Computed values

Task: estimate the HSE06-D3(BJ)//r²SCAN+rVV10 result for the reaction N-H* + Mo(NMe2)4 → N-Mo(NMe2)3* + HNMe2 (Mo(NMe2)4 = tetrakis(dimethylamido)molybdenum) at a full inhibitor layer of acetic acid (bound by AcOH + NH2* → C2H3O2* + NH3; 4.3 per nm²) on amorphous Si3N4 with 4.3 NH2 and 4.3 NH per nm² (1.16 nm² cell) (remark: not checked against measurements; its edge-sharing tetrahedra may be unusually reactive; its electronic state is in doubt; one patch of a glass that a learned potential made; the slab has a lower form).
Answer: reaction energy before product desorption, relative to the separated reactants 0.86 eV and overall energy change of reaction from isolated reactants to isolated products 0.48 eV

Q: What does r²SCAN-D4//ωB97X-D3(BJ) give for e + AuF3 → F + AuF2+ + 2e (dissociative ionization, gas phase) (remark: not checked against measurements)?
A: The thermochemical threshold at 0 K is 13.73 eV.

Q: What does LAK on r²SCAN geometries give for an H atom (neighbours Ga at 1.79 Å (which has 5 O), In at 1.97 Å (5 O); nearest O at 2.45 and 2.56 Å) at an O vacancy holding one H (charge 0; as H on metal; the missing O was bonded to 2 In and 1 Ga; nearest metals In at 2.0 Å, Zn at 2.2 Å, Zn at 2.6 Å, Zn at 2.7 Å and Ga at 2.9 Å) in amorphous InGaZnO4 generated with a cooling rate of 270 K/ps (remark: not checked against measurements; a learned potential made the glass; it may ionize in a larger cell)?
A: The ¹H isotropic hyperfine coupling constant is 26.8 MHz, the ¹H A-tensor principal value (smallest by absolute value) is 25.0 MHz, the principal hyperfine parameter Aii of ¹H (second largest in magnitude) is 26.1 MHz and the ¹H hyperfine coupling tensor principal component (largest in magnitude) is 29.3 MHz.

Q: What does RPBE on r²SCAN+rVV10 geometries give for lone V atom on a substrate-free pristine InSe single layer (remark: the same calculation in r2SCAN+rVV10 missed its lab check)?
A: The depth of the deepest binding site below the free-atom energy (positive if bound) is 2.37 eV.

Q: What does HSE give for the H_i-H_i complex in hexagonal lanthanum oxide (P-3m1) (lowest formation energy configuration for each q) (remark: the pair may not be bound; not checked against measurements)?
A: The change in charged-state formation energy at EF = VBM, q = -2, hydrostatic ΔV/V = -1.5% is 80 meV, the change in charged-state formation energy at EF = VBM, q = -2, hydrostatic ΔV/V = +1.5% is -88 meV, the strain-induced shift in formation energy under -2% in-plane biaxial strain on (001), q = -2, EF = E_VBM is 290 meV, the strain-induced shift in formation energy under +2% in-plane biaxial strain on (001), q = -2, EF = E_VBM is -473 meV, the change in defect formation energy at -1% strain under uniaxial stress along [100] for charge state -2, most favorable orientation, Fermi level at the VBM is -46 meV and the change in defect formation energy at +1% strain under uniaxial stress along [100] for charge state -2, most favorable orientation, Fermi level at the VBM is -68 meV.

Task: estimate the RPBE on r²SCAN geometries result for V_Rh at the (110) APB in RhAl (rhodium aluminide) (Pm-3m) (shift vector 1/2[1-11], laterally offset from the ideal fault structure) (remark: not checked against measurements; the reference site may not be converged).
Answer: E_seg at the site nearest the fault plane, negative for binding 0.106 eV

Q: What does r²SCAN+rVV10 give for an isolated Na atom on suspended defect-free graphene, strained 6% biaxially in tension (remark: this method missed its lab check)?
A: The depth of the deepest binding site below the free-atom energy (positive if bound) is 1.50 eV, the saddle-point energy for permeation relative to the free atom is 9.36 eV, the most favourable site energy per Na atom relative to bulk Na is -0.36 eV and the energy of the penetration transition state referenced to bulk Na is 10.50 eV.

Task: estimate the scalar-relativistic LDA result for an isolated system of one neutral hafnium atom and one neutral gold atom (pair energy minus the sum of the isolated-atom energies, lowest state found) (remark: not checked against measurements).
Answer: interaction energy at a separation of 0.45 Å 7504.2 eV, interaction energy at a separation of 0.5 Å 5277.6 eV, interaction energy at a separation of 0.6 Å 2667.8 eV, interaction energy at a separation of 0.7 Å 1456.3 eV, interaction energy at a separation of 0.8 Å 830.4 eV and interaction energy at a separation of 0.9 Å 487.7 eV

Task: estimate the r²SCAN+rVV10 result for zinc blende Al0.67Sc0.33N doped with 12.5% Gd on the cation sites (fully relaxed Al26Sc16Gd6N48 supercell, one special quasi-random structure).
Answer: Bader charge of Al (average) 2.48 e, Bader charge of Sc (average) 1.86 e, Bader charge of Gd (average) 1.83 e and Bader charge of N (average) -2.19 e

Task: estimate the r²SCAN result for a freestanding 1.06 nm thick membrane with (110) surface orientation, made of AlIr (Pm-3m) (5 atomic layers thick, top surface covered by an ordered nitrogen overlayer at 7.9 atoms nm⁻², T = 300 K, current ∥ [001]) (remark: not checked against measurements; the adsorbed layer is unstable against desorbing as molecules).
Answer: ballistic Landauer conductance per unit width at μ − EF = -0.2 eV 10.5 G₀/nm, ballistic Landauer conductance per unit width at μ − EF = -0.1 eV 9.68 G₀/nm, ballistic Landauer conductance per unit width at μ − EF = +0.1 eV 8.48 G₀/nm and ballistic Landauer conductance per unit width at μ − EF = +0.2 eV 8.33 G₀/nm

Q: What does scalar-relativistic CCSD(T) give for an isolated system of one neutral boron atom and one neutral barium atom (pair energy minus the sum of the isolated-atom energies, lowest state found) (remark: not checked against measurements; less sure, as one determinant describes the pair poorly)?
A: The interaction energy at a separation of 2.2 Å is -0.483 eV.

Task: estimate the ωB97M-V/SMD//B3LYP-D4 result for the third transition state in the aqueous cleavage of the Al-N bond of Al(OH)2(H2O)-NHAl(OH)2(H2O) (a cluster model of AlN) by HF2⁻ with NH4⁺ (3 further explicit waters, etchant at 1 mol/L, its parts already together, a path on which the metal first binds the new group; at this point: Al-N breaks).
Answer: Wiberg bond index (WBI) for the Al-N bond to the departing group 0.07, IAO atomic charge at the Al centre 1.53 e and leaving N atom charge (IAO) -1.10 e